Computed values

Compound, Symmetry, Method, Result
KNbN₂, No. 92, LAK, volume 18.8 Å³/atom
Pd19Tl5, P4/mmm, r2SCAN meta-GGA, formation energy -0.20 eV/atom
ScNb2Al3, Cmmm, r2SCAN meta-GGA, volume 17.4 Å³/atom
SrTi₃O₇, No. 11, r2SCAN meta-GGA, volume 13.7 Å³/atom